Calculated properties

| Formula | Space group | System | measured | Method | Remark | Computed energy band gap [eV] |
|---|---|---|---|---|---|---|
| Ru6Ge2Si | P-62m | - | - | PBEsol | - | 0.00 |
| IrPt$_4$Ni$_3$ | I4/mmm | - | - | AM05 | - | 0.00 |
| CoSnCl$_6$ | R-3 | - | - | PBEsol | doubtful: the gap is so narrow that the bands may be crossed or inverted | 0.07 |
| Ag$_3$C | P6$_3$22 | - | - | rSCAN | - | 0.00 |
| Au$_2$Al$_3$Zn | Pn-3m | - | - | HSE12s | - | 0.00 |
| Ga$_4$In$_3$P$_5$As$_2$ | R3m | -3% equibiaxial strain in (0001) | - | HSE06 | - | 1.03 |
| Ti$_2$SnMoS$_8$ | Pmm2 | - | - | r2SCAN+rVV10 | - | 0.00 |
| Ga3N2Sb | R3 | - | - | LAK | - | 0.00 |
| SrZrBiSbO$_8$ | Cm | - | - | PBEsol | - | 0.42 |
| In$_4$Ga$_4$Se$_7$Te | P3m1 | - | - | rev-vdW-DF2 | doubtful: the gap is so narrow that the bands may be crossed or inverted | 0.11 |
| MoMnAs | P4$_2$/mmc | - | - | HSE06 | - | 0.00 |
| W$_6$Cu$_7$ | R-3m | - | - | HSEsol | - | 0.00 |
| KBiHfTiO$_6$ | F-43m | - | - | DD-r2SCANH | - | 2.63 |
| fcc Ar | Fm-3m | - | band gap 14.16 eV (solid) | HISS | - | 11.06 |
| CdPb$_3$Zn$_2$O$_6$ | Cmm2 | - | - | HSE06 | - | 1.98 |
| Bi$_2$SO$_5$ | P1 | under 7.5 GPa pressure | - | vdW-DF-cx | - | 1.77 |
| K$_2$NaTa$_3$O$_9$ | P-3m1 | -2.4% equibiaxial strain in (0001) | - | TPSS | - | 2.27 |
| antiperovskite La$_3$InO | - | - | band gap 0 eV (perovskite, a metal, no gap) | HSE06 | - | 0.00 |
| CrMo2SiN2 | P4mm | - | - | HSE06 | - | 0.00 |
| C$_{10}$H$_6$Ga$_2$F$_4$N$_4$ | C2/m | +3% axial strain in the [001] direction | - | HISS | - | 5.39 |
| Nb12MoW3 | I4/mmm | +1% biaxial strain in the (001) plane, other dimensions held | - | r²SCAN | - | 0.00 |
| ZnAl2SnN4 | Pm | Pm order with 46% unlike pairs | - | HSE06 | - | 2.16 |
| Cu$_3$Pd$_3$C$_2$ | R32 | in the unit cell of Cu$_3$Ni$_3$C$_2$ | - | PBEsol | - | 0.00 |
| ZrTeS$_2$ | Pm | +2% equibiaxial strain in (001) | - | rev-vdW-DF2 | - | 0.00 |
| ordered MgSb$_{0.5}$As$_{1.5}$ | Cmc2$_1$ | under 0.5 GPa pressure | - | M08-HX | - | 3.10 |
| Ag8Li | P-3m1 | -2.25% uniaxial strain along [0001] | - | PBEsol | - | 0.00 |
| Sc$_4$Sb$_2$PSe | P4/mmm | in the unit cell of Sc$_4$As$_2$PSe | - | HISS | - | 0.00 |
| Sc$_4$Bi$_3$Se | Pm-3m | ordered Immm structure with 50% unlike-atom pairs | - | MS-B86bl | - | 0.00 |
| WRu$_2$Al$_6$ | Fmmm | - | - | PBEsol+DMFT | - | 0.00 |
| C$_6$H$_5$NO$_3$ | P2$_1$/m | under 2 GPa pressure | - | CAM-B3LYP | - | 6.58 |
| C4H10Se | P1 | - | - | optB88-vdW | - | 3.45 |
| SrLiSb | P6$_3$/mmc | - | - | HSE06 | - | 1.37 |